Task: estimate the DFT-PBEsol result for V$_{Tl}^{×}$ in rhombohedral ZnTlGaO$_4$ (R3m) (28-atom cell, from the pure elements).
Answer: defect formation energy 6.22 eV

Task: estimate the MACE-MPA-0 (machine-learned potential) result for V$_{Al}^{×}$ (10-fold site) in monoclinic La$_3$Al$_{11}$ (C2/m) (28-atom cell, Al-rich).
Answer: defect formation energy 1.01 eV

Task: estimate the DFT (LDA) result for V$_{Bi}^{×}$ in rhombohedral TlBiSeTe (R3m) (28-atom cell, from the pure elements).
Answer: defect formation energy 2.44 eV

Task: estimate the DFT (r2SCAN) result for a neutral I interstitial in Rb2O6IBr (R3m) (30-atom cell, from the pure elements).
Answer: defect formation energy 2.13 eV

Q: What does DFT (LDA) give for a neutral Sn interstitial in Cu2CoSnS4 (I-42m) (32-atom cell, from the pure elements) (remark: doubtful: it includes the strain energy of another functional's geometry)?
A: The defect formation energy is 1.33 eV.

Q: What does DFT-PBE give for V$_{S}^{×}$ in wurtzite cadmium sulfide (P6$_3$mc) (36-atom cell, Cd-rich)?
A: The defect formation energy is 1.36 eV.

Task: estimate the DFT-PBEsol result for a neutral O interstitial in Na6SbBi (P-6m2) (24-atom cell, from the pure elements).
Answer: defect formation energy -2.14 eV

Task: estimate the PET-OMat-S (machine-learned potential) result for a neutral P-on-Al antisite (next to 4 As) in Al4PAs3 (Pmm2) (32-atom cell, from the pure elements).
Answer: defect formation energy 2.57 eV